Simulation summary

## a-InGaZnO<sub>4</sub>, In atom (bonded to 5 O; 3.68 Å from the defect) at an O vacancy holding one H (charge -1; as H on metal; the missing O was bonded to 3 In and 1 Ga; nearest metals In at 1.6 Å, In at 1.8 Å, In at 2.2 Å, Zn at 3.5 Å and Ga at 3.6 Å)
r²SCAN results
remark: not checked against measurements; a learned potential made the glass; metals trap two of the electrons, and in HSE06 such forms are almost never as stable as charge +1; without the cell's charged background, about 0.2 eV higher per unit of positive charge; with the core hole its sign may differ
In 1s binding energy shift in the initial-state approximation, relative to the In mean in the pristine film: 0.10 eV
initial-state ΔBE(In 1s) vs. the same atom without the defect: -0.10 eV

## amorphous ternary oxide containing indium and zinc in a mole ratio of 5 to 1, In atom (neighbours O at 2.03, 2.09, 2.10, 2.13 and 2.32 Å; nearest metal In at 3.10 Å; 2.57 Å from the defect) at interstitial H (charge +1; as a hydroxyl; nearest metals In at 2.6 Å, In at 2.7 Å, In at 2.9 Å, In at 3.0 Å and In at 3.2 Å)
r²SCAN results
remark: not checked against measurements; a learned potential made the glass; without the cell's charged background, about 0.2 eV higher per unit of positive charge; with the core hole its sign may differ
In 1s binding energy shift in the initial-state approximation, relative to the In mean in the pristine film: 0.20 eV
initial-state ΔBE(In 1s) vs. the same atom without the defect: 0.41 eV

## In-Ga-Zn oxide (amorphous, 5:1:3 metal atomic ratio), In atom (bonded to 5 O; 3.46 Å from the defect) at an O vacancy holding one H (charge +1; as H on metal; the missing O was bonded to 3 In and 1 Zn; nearest metals Zn at 1.8 Å, In at 2.2 Å, In at 2.3 Å, In at 2.5 Å and In at 3.6 Å)
r²SCAN results
remark: not checked against measurements; a learned potential made the glass; without the cell's charged background, about 0.2 eV higher per unit of positive charge; with the core hole its sign may differ
In 1s binding energy shift in the initial-state approximation, relative to the In mean in the pristine film: -0.38 eV
initial-state ΔBE(In 1s) vs. the same atom without the defect: -0.05 eV

## In-Ga-Zn oxide (amorphous, 10:1:1 metal atomic ratio), In atom (neighbours O at 2.05, 2.05, 2.11, 2.28 and 2.31 Å; nearest metal Zn at 3.06 Å; 2.58 Å from the defect) at an O vacancy (charge +2; the missing O was bonded to 2 In and 1 Zn; nearest metals In at 2.1 Å, Zn at 2.2 Å, In at 2.6 Å, In at 3.3 Å and In at 3.4 Å)
r²SCAN results
remark: not checked against measurements; a learned potential made the glass; without the cell's charged background, about 0.2 eV higher per unit of positive charge; with the core hole its sign may differ
In 1s binding energy shift in the initial-state approximation, relative to the In mean in the pristine film: 0.23 eV
initial-state ΔBE(In 1s) vs. the same atom without the defect: 0.73 eV